formula	space group	case	method	nearest-neighbour Pd–O distance, charge state +2 [Å]	nearest-neighbour Pd–O distance, charge state +1 [Å]	nearest-neighbour Pd–O distance, charge state -1 [Å]
ceria (CeO2)	Fm-3m	interstitial Pd	r²SCAN	2.06	2.21	2.36